Task: estimate the rev-vdW-DF2 on r2SCAN+rVV10 geometries result for one CO2 molecule in TiSi2O6 in non-crystalline form (at one cell's bottleneck, in a ring of 3 Ti, 5 Si and 8 O atoms, centred 2.22 Å from the nearest atom of the undisturbed glass, closest contact O to O 2.50 Å) (remark: not checked against measurements; a learned potential made the glass; bonds of the glass change; for the intact gas, which may also react with the glass; counted from a lower form of the glass).
Answer: activation energy of permeability (peak of the lowest-barrier path across the glass, gas-phase reference) 1.35 eV and E_a for diffusion (highest transition state on the easiest route through the glass vs. the most stable site) 1.52 eV

Task: estimate the r2SCAN ΔSCF result for Zn on Ga's site next to a vacancy of N in wurtzite GaN [P63mc] (charge 0, atom: N with 3 Ga at 1.91 to 1.94 Å and 1 Zn at 1.97 Å, 2.0 Å from the defect) (remark: such values missed their lab check).
Answer: N 1s BE shift vs. pristine crystal -0.35 eV, initial-state component of the nitrogen 1s XPS chemical shift, referenced to the defect-free host -0.30 eV and final-state contribution to the N 1s core-level shift relative to the perfect crystal -0.05 eV

Q: What does RPBE on rescaled r2SCAN geometries give for F migration by the interstitial mechanism in Ta4N5 [I4/m] (on the way F takes a site of N and pushes that atom out) (remark: not checked against measurements; one hop wasn't confirmed by a DFT saddle, so a barrier may be higher)?
A: The classical migration barrier in the [001] direction (no zero-point correction) is 2.53 eV and the diffusion barrier along [001] with r2SCAN zero-point correction is 2.51 eV.

Task: estimate the DFT-r2SCAN result for palladium diffusing interstitially in cubic cobalt disilicide [Fm-3m] (remark: not checked against measurements; a structure wasn't relaxed in its final electronic state).
Answer: migration barrier in all three dimensions 2.89 eV, dissolution energy of Pd at the rate-limiting saddle point (reference: bulk palladium) 2.80 eV, E_int − E_min, with E_int for the true interstitial and E_min for the lowest-energy form, on a host site 0.62 eV and E_m for the direct interstitial mechanism, solute never residing on a host site 4.06 eV

Task: estimate the G0W0@ωB97X-D3(BJ)//ωB97X-D3(BJ) result for gaseous ZrCl2(NMe2) (name: dichloro(dimethylamido)zirconium) (remark: not checked against measurements).
Answer: electron binding energy of occupied level 13, numbered downward from the highest with degenerate levels taken together 16.4 eV, electron binding energy of occupied level 14, numbered downward from the highest with degenerate levels taken together 20.5 eV, electron binding energy of occupied level 15, numbered downward from the highest with degenerate levels taken together 23.5 eV, electron binding energy of occupied level 16, numbered downward from the highest with degenerate levels taken together 24.1 eV, electron binding energy of occupied level 17, numbered downward from the highest with degenerate levels taken together 27.8 eV and electron binding energy of occupied level 18, numbered downward from the highest with degenerate levels taken together 36.9 eV

Q: What does r2SCAN+rVV10 give for tetragonal Hf0.5Zr0.5O2:La,Mo (P42/nmc, 12.5% La and 6.25% Mo relative to all cations) (stress-free, one quasi-random Hf13Zr13La4Mo2O64 cell) (remark: the tetragonal cell is distorted, and is tetragonal only on average)?
A: The theoretical density is 7.775 g/cc and the effective infrared-active mode frequency is 225 cm-1.

Task: estimate the RPBE//r2SCAN+rVV10 result for the reaction HF(g) → HF(surface, split or whole) on tetragonal SrTiO3(001) surface with SrO termination, bare to begin with, plus 7.4 adsorbed HF per nm² (1.21 nm² cell) (remark: not checked against measurements; a rebuilt layer, which a real surface needn't reach).
Answer: integral reaction energy at this coverage, averaged from zero coverage -1.51 eV and mean energy of reaction for raising the coverage from 5.0 per nm² to this value -1.28 eV

Task: estimate the B3LYP-D4/C-PCM result for the second transition state in the aqueous cleavage of the Si-Si bond of Si(OH)3-Si(SiH3)2GeH3 (a cluster model of SiGe) by water (3 further explicit waters, in pure water, associative path; at this point: Si-Si breaks).
Answer: Si(central)–Si(leaving) bond length 3.161 Å and imaginary-mode frequency ν_i (magnitude) 59 cm-1

Task: estimate the DFT-HSE06 result for a defect pair of a carbon dopant on an oxygen site and a silicon dopant on a hafnium site in ordered Hf0.5Zr0.5O2 [Pc] (polar orthorhombic phase, Hf and Zr in alternate (001) planes, charge +1, spin 1/2, on the O site with 2 Hf and 1 Zr at a mean 2.11 Å, about C1 symmetry, nucleus: Zr with 7 O at 2.02 to 2.87 Å and 1 C at 2.45 Å, 2.45 Å from the atom with the most spin).
Answer: N↑ − N↓ in the atom's Voronoi cell -0.010 electrons, s-orbital spin population in the atom's PAW sphere -0.003 electrons, atomic p spin population ρ_p (PAW sphere) -0.001 electrons and integrated d spin density inside the atomic PAW sphere -0.007 electrons

Q: What does G₀W₀@r2SCAN + r2SCAN relaxation energies give for a cobalt dopant on a niobium site in ζ-niobium(V) oxide (remark: less sure for a partly filled d or f shell; a charge may not be stable; the host's gap is unsure; not converged with the cell's size; not checked against measurements)?
A: The double acceptor level (2-/1-) above E_v is 1.58 eV.

Q: What does DFT-r2SCAN give for vacancy-mediated vanadium diffusion in cubic AlIr [Pm-3m] (on Ir's site, paired with a vacancy of Ir) (remark: not checked against measurements; the ideal crystal is unstable in this method)?
A: The vacancy–solute binding energy, positive for attraction is 0.03 eV.

Q: What does HSE06 on r2SCAN geometries give for an O atom (bonded to 3 In and 1 Zn; 3.15 Å from the defect) at an O vacancy holding one H (charge -1; as H on metal; the missing O was bonded to 3 In and 1 Zn; nearest metals Zn at 2.1 Å, In at 2.3 Å, In at 2.5 Å, In at 2.5 Å and In at 2.8 Å) in InGaZnO4 in a low-density amorphous state at 5.53 g/cm³ (remark: such values missed their lab check; a learned potential made the glass; it may ionize in a larger cell; metals trap two of the electrons, and in HSE06 such forms are almost never as stable as charge +1)?
A: The oxygen-17 quadrupolar coupling C_Q is -2.52 MHz.

Q: What does r2SCAN on HSE06 geometries give for a defect pair of a carbon dopant on an oxygen site and a chlorine dopant on an oxygen site in monoclinic zirconium dioxide (charge -2, spin 1/2, on the O site with 4 Zr at a mean 2.21 Å and the O site with 3 Zr at a mean 2.09 Å, about C1 symmetry, nucleus: Zr with 7 O at 2.06 to 2.29 Å, 5.55 Å from the atom with the most spin) (remark: hardly checked against measurements for such a metal; much of the isotropic part may be the PAW potential's error; the isotropic part is numerically unsure by about 3 MHz; the orbital term is left out, and may be large; the isotropic part lacks core polarization; in a test radical the isotropic part was over 25% off the all-electron value)?
A: The a_iso(⁹¹Zr) is -4.76 MHz.

Q: What does r2SCAN on HSE06 geometries give for a defect pair of a lanthanum dopant on a hafnium site and a tungsten dopant on a hafnium site in monoclinic hafnia [P2_1/c] (charge -1, spin 1, about C1 symmetry, nucleus: Hf with 7 O at 1.98 to 2.35 Å, 3.46 Å from the atom with the most spin)?
A: The N↑ − N↓ in the atom's Voronoi cell is 0.015 electrons.

Task: estimate the DFT-PBEsol result for diffusion of the Si self-interstitial along the coincidence interface of tetragonal MoSi2(110) with Ti(0001) (matched at 4:9 surface cells, rotated by 0.1°, Ti strained by 2.8% and 2.5%) (remark: the same calculation in r2SCAN missed its lab check; an idealized interface; metastable, as the host can rebuild around the defect; the defect probably lies lower away from the interface).
Answer: E_seg relative to the same defect in bulk MoSi2 (negative = bound) -4.67 eV

Task: estimate the r2SCAN+rVV10 result for the reaction Si2H6(g) → SiH3* + SiH3* (dissociative adsorption; SiH3 goes to the In adatom and SiH3 to the In rest atom) at an adatom and the nearest rest atom (bare In and bare In) on clean InN(0001)-(2×2) surface with In adatoms (1.30 nm² cell) (remark: not checked against measurements; its electronic state is in doubt).
Answer: reaction energy relative to the separated reactants -0.86 eV